First-principles data

bare TiN(100), C atom (in C9H17HfN2; bonded to 3 H and N; one of 4 alike) of the adsorbed product of the step HfCp(NMe2)3 → Hf(C5H5)(NMe2)2* + NMe2*, coverage 0.86 per nm² | RPBE ΔSCF on r2SCAN+rVV10 geometries (remark: not checked against measurements; the program warned about the relaxation's electronic state; the product may have lower forms; the hole is probably overscreened in this small cell) | EB(C 1s) + Φ(adsorbate-free surface) − EB(C 1s, C bonded to 3 H and N in gas-phase HfCp(NMe2)3): -1.58 eV
HfF4(100) with a single HfF4 unit added, ligand transfer F* + SiHCl(CH3)2 → Cl* + SiHF(CH3)2, which hands Cl to the added Hf atom (originally bonded to 6 F), surface area of 1.52 nm² per cell | ωB97M-V//r2SCAN+rVV10 (remark: not checked against measurements) | adsorption energy E_ads prior to reaction, with negative values for exothermic adsorption: -0.78 eV | ΔEr from isolated reactants to desorbed products: -0.14 eV | ΔE from separated reactants to adsorbed products, prior to desorption: -0.93 eV | desorption energy of the product molecule: 0.79 eV